DFT results

the study of a defect (r2SCAN, against HSE06's band edges) predicts that In_Si in 8H-carborundum has a ΔH_f of the defect at E_F = E_VBM + E_g/2 in its most favorable growth limit of 3.56 eV.
DFT (r2SCAN) predicts that SrPd5Se (P4/mmm) has a total magnetic moment per atom of 0.00 μ_B/atom.
optB88-vdW predicts that vanadium(IV) selenide (#194) (remark: the magnetic order is undecided) has a highest magnetic moment on any atom of 0.85 μB, a spontaneous magnetization of 0.00 T, a magnitude of the spin polarisation P at the Fermi energy of 0.00 % and a ferromagnetic stabilization energy relative to the lowest competing magnetic order of 0.0 meV per magnetic atom.
DFT (r2SCAN) predicts that Sr24Hf3TcO32 (Pm-3m) (remark: the magnetic order is undecided) has a highest magnetic moment on any atom of 1.81 μB, a spontaneous magnetization of 0.03 T and a ferromagnetic stabilization energy relative to the lowest competing magnetic order of 0.0 meV per magnetic atom.
hybrid DFT (HSE06) gives Ge₂VO₆ (#15) an enthalpy of formation of -1.93 eV atom⁻¹.
DFT (r2SCAN) gives the (001) face of iron germanide Fe₇Ge (#139) a surface energy of 1.95 J m⁻².
the study of adsorption in HSE06 (starting from r2SCAN's structures) predicts that the (010) face of barium platinum arsenide BaPtAs₂ (#63) (remark: at this coverage) has an energy of hydrogen adsorption with the Heyd–Scuseria–Ernzerhof (HSE06) functional of 0.69 eV and a difference in adsorption energies (H minus S) at the HSE06 level of 0.77 eV.
r2SCAN+rVV10 predicts that BiSbO4 (P21/c) has a total magnetic moment per atom of 0.00 μ_B/atom.
the study of adsorption in HSE06 (starting from r2SCAN's structures) predicts that the (010) face of copper mercury aluminum telluride CuHg₂AlTe₄ (#31) (slab: large) has a ΔE_ads(CO) at the HSE06 level of -0.02 eV.
r2SCAN+rVV10 predicts that the (001) surface of Cu2CdSnTe2Se2 (Fmm2) has a surface energy of 0.40 J m⁻².
r2SCAN+rVV10 predicts that Sn₂(BF₄)F₃ (#62) has a bulk modulus B of 21 GPa.
DFT (r2SCAN) predicts that the (010) surface of TaNbO4 (Cmmm) has an electron work function of 3.85 eV.
DFT (r2SCAN) gives t-sodium tetrathiophosphate a D_calc of 2.24 g/cc, an energy relative to competing phases of -44 meV per atom and an E_coh of 3.36 eV atom⁻¹. When Na3PS4 (cubic, I-43m) is measured, the density is 2.2 g/cm³ (approximate value).
DFT (r2SCAN) gives the (0001) face of Ti₄In₃ intermetallic (#176) a ΔE_F* (r2SCAN) of -3.036 eV.
hybrid DFT (HSE06) gives NaGeBO₄ (#82) a calculated smallest valence-to-conduction band separation at the same k-point of 6.86 eV, a D_calc of 3.53 g/cc and an energy relative to competing phases of 3 meV per atom.
DFT (r2SCAN) gives the (001) surface of Gd2CoAl4Ge2 (I4/mmm) a surface energy of 0.92 J m⁻².